Simulation summary

Calculations on monoclinic ordered In0.5Ga0.25Al0.25P0.5As0.5 [C2] with vdW-DF2 yield a mixing enthalpy with respect to Fmm2 Ga3AlP2As2 and Fmm2 In3AlP2As2 of 3.526 meV atom⁻¹.